DFT results

Calculations on a Mo vacancy near the interface of amorphous SiO2 on monolayer MoS2 (3.1 Å into the monolayer MoS2 from interface 2, at a site bonded to 6 S) with r²SCAN+rVV10 (remark: one site in one model; shallow levels aren't counted; includes a wider rearrangement of the stack; the carrier is trapped on other atoms nearby) yield an energetically favored charge state with E<sub>F</sub> at the top of the valence band of monolayer MoS<sub>2</sub> of 1 e and a net charge of the most stable defect state when the Fermi level is aligned with the CBM of the MoS<sub>2</sub> monolayer of -2 e.